First-principles data

formula, symmetry, case, method, remark, result
non-crystalline Ga-Zn oxide of metal composition Ga:Zn = 5:1, -, "O atom (bonded to 3 Ga; 2.58 Å from the defect) at an O vacancy (charge 0; the missing O was bonded to 2 Ga and 1 Zn; nearest metals Ga at 1.6 Å, Ga at 1.8 Å, Zn at 2.5 Å, Ga at 3.0 Å and Ga at 3.3 Å)", LAK on r2SCAN geometries, such values missed their lab check; a learned potential made the glass, oxygen-17 quadrupolar coupling C_Q 4.06 MHz
Mo2N, I41/amd, "randomly placed Al atoms on Mo sites, 3.1 per 100 lattice sites, or 5% of the Mo sites", DFT-PBEsol, "the perfect host distorts too; even the perfect host changes shape in PBEsol, so it may not keep this structure", "RMS atomic displacement from lattice sites 0.08 Å; largest principal strain against the perfect crystal at equal volume (in any cell, uncertain by up to 2 points) 1.9 %"
underdense amorphous InGaZnO₄ of density 4.75 g/cm³, -, "Zn atom (bonded to 4 O; 2.91 Å from the defect) at interstitial H (charge -1; as a hydroxyl; nearest metals Zn at 2.4 Å, In at 2.7 Å, In at 2.8 Å, Zn at 2.9 Å and In at 2.9 Å)", HSE06 on r2SCAN geometries, "such values missed their lab check; a learned potential made the glass; metals trap two of the electrons, and in HSE06 such forms are almost never as stable as charge +1; includes a lasting rearrangement of the glass; the sign means little, as η is near 1", C_Q(⁶⁷Zn) 32.2 MHz
"single Ag adatom on suspended single-layer 1H-MoS₂ containing one S vacancy in its upper face, at 6% biaxial tension", -, landing site for approach from below, r2SCAN+rVV10, -, Bader charge of Ag 0.54 e; μ_Ag (Hirshfeld) 0.02 μ_B; total magnetization 1 μ_B; shortest Ag-S distance 2.55 Å; shortest Ag-Mo distance 3.00 Å
O vacancy in W(110)/m-HfO₂(010)/W(110) with Δn_O = +5.6 nm⁻², -, "N = 9.4×10¹³ cm⁻², m-HfO₂ site coordinated to 3 Hf, 9.1 Å from the electrode's outermost plane at interface 2", DFT (r2SCAN), one site in one model; another charge is nearly as low, "charge state q(EF = EF,electrode) 1 e; electrons donated by the defect to the electrode (Bader) 0.40; shortest distance across the vacancy, Hf-Hf 3.45 Å"
KCu₄Sb₂, R-3m, DFT-r2SCAN optimised crystal structure, r2SCAN + Boltzmann transport with a constant mean free path, not checked against measurements, "Δρ⊥/ρ0 (orbital, averaged over three axes, Bλ = 100 T·nm) 1.5 %; Δρ⊥/ρ0 (orbital, averaged over three axes, Bλ = 1000 T·nm) 49 %; orbital Δρ/ρ (B ∥ I, three-axis average, Bℓ = 100 T nm) 1.2 %; orbital Δρ/ρ (B ∥ I, three-axis average, Bℓ = 1000 T nm) 13 %"
Ta-doped 2H-MoSe₂ (P63/mmc) with 4.17% of Mo sites substituted (6.7×10²⁰ cm⁻³), -, "layered crystal in bulk form, neutral dopant superlattice, r2SCAN+rVV10 cell parameters of the undoped host, SOC excluded", TASK on r2SCAN+rVV10 geometries, not checked against measurements, "ΔE_VBM (doped minus undoped, host cores aligned) 0.071 eV; unfolded spectral weight of the valence band maximum 95 %; projection of the VBM state onto Ta 2.8 %; CBM shift upon doping, with host-core alignment 0.031 eV; retained spectral weight at the conduction band minimum (CBM) 96 %; atom-projected weight of Ta at the conduction band edge EC 0.3 %"
amorphous indium gallium zinc oxide with an atomic ratio of In:Ga:Zn = 3:1:2, -, "In atom (with a share of the trapped electrons; neighbours O at 2.12, 2.15, 2.27 and 2.39 Å; nearest metal In at 2.96 Å; 1.67 Å from the defect) at an O vacancy (charge 0; the missing O was bonded to 2 In and 1 Ga; nearest metals In at 1.7 Å, In at 1.9 Å, Ga at 2.3 Å, In at 3.3 Å and In at 3.7 Å)", DFT (r2SCAN), a learned potential made the glass; it may ionize in a larger cell, increase in s-electron count within the atomic sphere relative to the same atom without the defect 0.12
Cu, Fm-3m, "foreign Ag atom on the (111) crystal face, stepped (557) without reconstruction, close-packed A step with fourfold microfacet, 12.4 Å terrace width, 7.6 Å of step per Ag", DFT-PBEsol, not checked against measurements, "energetic preference for the best step site over the best terrace site (positive for accumulation at steps) 0.17 eV; change in step formation energy per unit length when Ag moves from a terrace site to a step site -22 meV/Å; log₁₀ of the step/terrace Boltzmann population ratio per site at 25 °C (lowest-energy site of each, dilute limit) 2.8; log₁₀ of the step/terrace Boltzmann population ratio per site at 200 °C (lowest-energy site of each, dilute limit) 1.8; log₁₀ of the step/terrace Boltzmann population ratio per site at 400 °C (lowest-energy site of each, dilute limit) 1.3"
anatase TiO₂, I4₁/amd, "Fe at the Ti position, spin-2 defect with charge 0, near-D2d geometry", r2SCAN on HSE06 geometries, -, total iron spin population 3.39 electrons; total oxygen spin population 0.49 electrons; total titanium spin population 0.12 electrons
a bilayer of α-In2Se3 (fourfold side up) on α-In2Se3 (fourfold side down) in AbBcA BaCcB stacking, -, "at +1% biaxial strain, sites lettered from the bottom, anions in capitals", DFT (LDA), not checked against measurements, VB edge position relative to E_vac on the upper side -5.099 eV; conduction-band minimum (CBM) measured from the upper-surface vacuum level -4.730 eV
"hydroxylated monoclinic HfO2(-111), with 2.3 terminal OH and 2.3 bridging OH per nm²", -, "C atom (bonded to 2 H, C and Al, and to Hf of the surface) of intact adsorbed AlEt3, coverage 0.76 per nm²", HSE06 ΔSCF on r2SCAN+rVV10 geometries, "its lab check passed, but had no case like this; a bond of the surface opens", "C 1s binding energy (referenced to the vacuum level of the adsorbate-free surface, calibrated to one measured line) 288.72 eV"
HfCl₄/SrO-terminated tetragonal SrTiO₃(001) (clean), -, 0.83 intact molecules per nm², r2SCAN+rVV10, the real surface's reconstruction is left out; a bond of the surface opens, net atoms-in-molecules (Bader) charge on the adsorbate -0.43 e; vacuum level shift ΔE_vac due to adsorption 1.89 eV
amorphous Ga-Zn oxide (Ga:Zn = 2:1), -, "Ga atom (bonded to 5 O; to 4 O without the defect; 3.07 Å from the defect) at an O vacancy holding one H (charge +1; as H on metal; the missing O was bonded to 2 Ga and 1 Zn; nearest metals Ga at 1.8 Å, Zn at 2.0 Å, Ga at 2.5 Å, Zn at 3.1 Å and Ga at 3.3 Å)", LAK on r2SCAN geometries, such values missed their lab check; a learned potential made the glass, ⁷¹Ga QCC (C_Q) 13.6 MHz
W(110) (clean surface), -, "reaction HfCl4 → HfCl3* + Cl* at a full inhibitor layer of (dimethylamino)dimethyl(octyl)silane (bound by SiMe2(nOct)(NMe2) → SiC11H26N* + CH3*; 1.3 per nm²), less one molecule per cell,, in-plane cell area 1.48 nm²", r2SCAN+rVV10, not checked against measurements, "transition-state energy referenced to the reactants at infinite separation -2.54 eV; barrier height measured from the adsorbed state 0.06 eV; ETS(inhibited) − ETS(uninhibited), each at its best site 0.48 eV; ΔE_rxn (separated reactants → adsorbed products) -2.87 eV"
an isolated pair of neutral P and Os atoms, -, "lowest electronic state found, relative to the separate atoms", scalar-relativistic PBE0, "not checked against measurements; lacks spin-orbit coupling, which matters here", interatomic potential energy U(r) at r = 1.5 Å 6.833 eV; interatomic potential energy U(r) at r = 1.6 Å 1.806 eV; interatomic potential energy U(r) at r = 1.8 Å -2.908 eV; interatomic potential energy U(r) at r = 2 Å -3.869 eV
rhombohedral LaAlO₃, R-3c, "Mg at the Al position, ground-state structure at each charge state q", hybrid DFT (HSE06), not checked against measurements, (0/-1) acceptor level above the valence band 0.29 eV
densified a-SiO₂, -, "one H2O molecule, at one cell's limiting aperture, a ring window of 10 Si and 10 O atoms, centered 1.91 Å from the closest atom of the undeformed glass, nearest contact H–O 1.69 Å", PBE0-D3(BJ) on r2SCAN+rVV10 geometries, not checked against measurements; the glass is a bond-switching model, "activation energy of permeability (peak of the lowest-barrier path across the glass, gas-phase reference) 0.61 eV; activation energy for diffusion, from the most stable site to the top of the easiest path through the glass 1.10 eV"
C, Fd-3m, "Cl substitutional, 1 × 10^20 defects per cm^3, each with charge -1 and 2 unpaired electrons, no phonon scattering by free carriers", PBEsol (partly with r2SCAN force constants) + T-matrix and Boltzmann transport, "the same calculation in r2SCAN missed its lab check on dopants that give free carriers; leaves out scattering by the defect's spin or reorientation; from a small supercell, whose images affect the defect strongly; the force constants are rough", lattice contribution to thermal conductivity at room temperature including boundary scattering with Lb = 20 nm 59.3 W/(m·K); lattice contribution to thermal conductivity at room temperature including boundary scattering with Lb = 100 nm 142 W/(m·K); lattice contribution to thermal conductivity at room temperature including boundary scattering with Lb = 1000 nm 250 W/(m·K)
Co at the coincidence interface of Cu(111) with Si-terminated 3C-SiC(111), -, "one solute atom per 0.72 nm², matched at 13:9 surface cells, rotated by 13.9°, SiC strained by -1.4% and -1.4%", RPBE, "the same calculation in r2SCAN missed its lab check; an idealized interface, with no sites tried inside the SiC; the conductor would break within itself first; includes a transfer of charge that parted faces wouldn't have", "solute-induced change in the work of separation per solute atom in the Rice-Wang model, solute on the SiC side after fracture (negative = embrittling) -0.02 eV"
pristine Si–Co–Si trilayer-terminated CoSi₂(111), -, "reaction Hf(NMe2)4 → C8H23HfN4* + H* (by C-H scission; Hf(NMe2)4 = tetrakis(dimethylamido)hafnium), in-plane cell area 1.10 nm²", RPBE//r2SCAN+rVV10, not checked against measurements, ΔE_rxn (separated reactants → adsorbed products) 0.89 eV
amorphous In-Ga-Zn oxide (In:Ga:Zn = 1:3:6), -, "O atom (bonded to 1 In and 2 Zn; 3.23 Å from the defect) at an O vacancy (charge 0; the missing O was bonded to 2 Ga and 1 Zn; nearest metals Ga at 1.3 Å, Ga at 1.3 Å, Zn at 3.0 Å, Zn at 3.0 Å and Zn at 3.5 Å)", HSE06 on r2SCAN geometries, such values missed their lab check; a learned potential made the glass; includes a lasting rearrangement of the glass, oxygen-17 quadrupolar coupling C_Q 5.08 MHz
CHNH₂ on Ru(10-15), -, -, r2SCAN+rVV10//rev-vdW-DF2, the same calculation in rev-vdW-DF2 missed its lab check, "ΔE_form with CH₄, NH₃ and H₂ gases as the energy reference 0.37 eV"
SiF₂N(CH₃)₂ adsorbed on C49 TiSi₂(021) with Si termination (a < c < b setting), -, -, optB88-vdW//rev-vdW-DF2, the same calculation in rev-vdW-DF2 missed its lab check, "ΔEf (references: CH₄(g), NH₃(g), SiH₄(g), HF(g), H₂(g)) -2.27 eV"